Formula, System, Method, Remark, Etch product desorption energy [eV]
CdF2(111), "reaction Cd(hfac)2* → Cd vacancy + Cd(hfac)2(g) at a top Cd atom (originally bonded to 7 F), 1.50 nm² cell", ωB97M-V//r2SCAN+rVV10, not checked against measurements, 3.95
GaF3(01-12) with one added GaF3 unit, "reaction GaCl3* → GaCl3(g) at the added Ga atom (originally bonded to 6 F), 2.01 nm² cell", rev-vdW-DF2//r2SCAN+rVV10, not checked against measurements, 1.70
"fluorinated m-HfO2(-111), F areal density 18.3 × 10¹⁴ cm⁻²", "reaction HfCl4* → Hf vacancy + HfCl4(g) at a top Hf atom (originally bonded to already come out onto the surface, 6.3 Å from its site, and has 6 F), in a rebuilt form of the surface, 1.31 nm² cell", ωB97M-V//r2SCAN+rVV10, "not checked against measurements; a state may be metastable; includes a rearrangement of the surface; the surface has many rebuilt forms, and lower ones may exist; the surface is metastable, as it has a lower form", 2.51
ZnF2(110), "reaction Zn(OCH3)2* → Zn vacancy + Zn(OCH3)2(g) at a top Zn atom (originally bonded to 5 F), 1.65 nm² cell", ωB97M-V//r2SCAN+rVV10, not checked against measurements, 4.55
amorphous Al2O3 with 7.2 F per nm², "reaction Al(NMe2)3* → Al vacancy + Al(NMe2)3(g) at a top Al atom (originally bonded to 2 O and 2 F), 1.11 nm² cell", r2SCAN+rVV10, "not checked against measurements; a state may be metastable; one patch of a glass that a learned potential made; the surface is metastable, as it has a lower form", 3.13
(10-14) NiCl2 with one additional NiCl2 unit, "reaction Ni(hfac)2* → Ni(hfac)2(g) at the added Ni atom (originally bonded to 4 Cl), 1.44 nm² cell", rev-vdW-DF2//r2SCAN+rVV10, not checked against measurements; a structure isn't fully relaxed; another spin state is close in energy; crowded by its periodic images, 0.51
CuCl2(001), "reaction Cu(hfac)2* → Cu vacancy + Cu(hfac)2(g) at a top Cu atom (originally bonded to 4 Cl), 1.67 nm² cell", RPBE//r2SCAN+rVV10, not checked against measurements; a lower magnetic state may exist; its electronic state is in doubt, -1.06
LaCl3(10-10), "reaction La(py)* + 3 Cl* → La vacancy + LaCl3(py)(g) (py = pyridine) at a top La atom (originally bonded to 8 Cl), 1.96 nm² cell", HSE06-D3(BJ)//r2SCAN+rVV10, not checked against measurements, 5.02
amorphous HfF4, "reaction Hf(hfac)2* + 2 F* → Hf vacancy + HfF2(hfac)2(g) at a top Hf atom (originally bonded to 6 F), 1.39 nm² cell", rev-vdW-DF2//r2SCAN+rVV10, not checked against measurements; a state may be metastable; one site of one small amorphous model, 2.32
Co(0001) + adatom, "reaction CoCl2(TMEDA)* → CoCl2(TMEDA)(g) (TMEDA = tetramethylethylenediamine) at the added Co atom (originally bonded to 3 Co), 1.31 nm² cell", rev-vdW-DF2//r2SCAN+rVV10, not checked against measurements; a ligand lies nearer to the terrace than to the adatom; a state may be metastable, 3.04
bare bixbyite In2O3(111), "reaction InCl3(CO)2* + 3 H* (on O) → In vacancy holding 3 H + InCl3(CO)2(g) at a top In atom (originally bonded to 5 O), 1.78 nm² cell", ωB97M-V//r2SCAN+rVV10, not checked against measurements; a state may be metastable, 2.48
"fluorinated m-HfO2(-111), F areal density 18.3 × 10¹⁴ cm⁻²", "reaction Hf(NH3)* + 4 F* → Hf vacancy + HfF4(NH3)(g) at a top Hf atom (originally bonded to already come out onto the surface, 6.3 Å from its site, and has 6 F), in a rebuilt form of the surface, 1.31 nm² cell", r2SCAN+rVV10, "not checked against measurements; the surface has many rebuilt forms, and lower ones may exist; the surface is metastable, as it has a lower form", 3.36
fivefold-coordinated site on the α-AlF3 (01-12) surface, "reaction AlCl2* + F* → Al vacancy + AlFCl2(g) at a top Al atom (originally bonded to 5 F), 1.92 nm² cell", rev-vdW-DF2//r2SCAN+rVV10, not checked against measurements; a state may be metastable, 3.73
Cu(111) + adatom, "reaction CuBr(PMe3)* → CuBr(PMe3)(g) at the added Cu atom (originally bonded to 3 Cu), 1.37 nm² cell", RPBE//r2SCAN+rVV10, not checked against measurements, 0.48
uncovered (110) surface of TiO2 in the rutile structure, "reaction Ti(acac)4* + 4 H* (on O) → Ti vacancy holding 4 H + Ti(acac)4(g) at a top Ti atom (originally bonded to 5 O), 1.15 nm² cell", r2SCAN+rVV10, not checked against measurements; a state may be metastable; crowded by its periodic images; sensitive to the slab's thickness, 3.00
beta-ZrF4 (100), "reaction Zr(C2H5)4* → Zr vacancy + Zr(C2H5)4(g) at a top Zr atom (originally bonded to 6 F), 1.54 nm² cell", rev-vdW-DF2//r2SCAN+rVV10, not checked against measurements, 0.64
fluorine-terminated rutile SnO2(110) at 9.3 F nm⁻², "reaction Sn* + 4 F* → Sn vacancy + SnF4(g) at a top Sn atom (originally bonded to 5 O and 1 F), 1.29 nm² cell", HSE06-D3(BJ)//r2SCAN+rVV10, not checked against measurements; sensitive to the slab's thickness, 5.73
LaF3(0001), "reaction La(acac)3* → La vacancy + La(acac)3(g) at a top La atom (originally bonded to 9 F), 1.33 nm² cell", rev-vdW-DF2//r2SCAN+rVV10, not checked against measurements; a state may be metastable, 4.04
amorphous AlOF, "reaction Al(TMEDA)* + 3 F* → Al vacancy + AlF3(TMEDA)(g) (TMEDA = tetramethylethylenediamine) at a top Al atom (originally bonded to 4 F and 2 O), in a rebuilt form of the surface, 1.39 nm² cell", r2SCAN+rVV10, not checked against measurements; a state may be metastable; one site of one small amorphous model, 4.93
amorphous ZrF4, "reaction Zr(CH3)* + 3 F* → Zr vacancy + ZrF3(CH3)(g) at a top Zr atom (originally bonded to 6 F), 1.39 nm² cell", RPBE//r2SCAN+rVV10, not checked against measurements; one site of one small amorphous model, 1.31
fluorinated Y2O3(111) surface of the bixbyite phase at a F coverage of 3.1 nm⁻², "reaction Y(acac)* + 2 F* → Y vacancy + YF2(acac)(g) at a top Y atom (originally bonded to 3 O and 3 F), 1.94 nm² cell", rev-vdW-DF2//r2SCAN+rVV10, not checked against measurements; a state may be metastable, 6.75
fluorinated wurtzite ZnO(10-10) with 11.9 F/nm², "reaction Zn(OH)* + F* → Zn vacancy + ZnF(OH)(g) at a top Zn atom (originally bonded to 4 F and 1 O), 1.34 nm² cell", RPBE//r2SCAN+rVV10, "not checked against measurements; the surface is metastable, as it has a lower form", 1.62
LiF(100), "reaction Li(Me2amd)* → Li vacancy + Li(Me2amd)(g) (Me2amd = N,N'-dimethylacetamidinate) at a top Li atom (originally bonded to 5 F), 1.18 nm² cell", HSE06-D3(BJ)//r2SCAN+rVV10, not checked against measurements, 2.68
δ-ZnCl2(100) surface, "reaction Zn(CH3)* + Cl* → Zn vacancy + ZnCl(CH3)(g) at a top Zn atom (originally bonded to 4 Cl), 1.82 nm² cell", RPBE//r2SCAN+rVV10, not checked against measurements; a state may be metastable, 0.30